| compound | symmetry | case | functional | computed band-gap energy [eV] | experiment |
|---|---|---|---|---|---|
| orthorhombic CdPbSSe | Pmm2, orthorhombic | on the lattice of CdHgSSe | DFT-r2SCAN | 0.60 | - |
| trigonal As₂B₂GaP | P3m1, trigonal | - | DFT-HSE06 | 1.32 | - |
| anatase (O₂Ti) | - | +2.4% uniaxial strain along [001] | DFT-HSE06 | 3.75 | unstrained O2Ti (anatase, I41/amd): band gap 3.2 eV |
| hexagonal SZn | - | -0.8% biaxial strain in the (0001) plane | WC | 2.33 | unstrained SZn (2H, P63mc): band gap 3.91 eV (2 K, gap at Gamma) |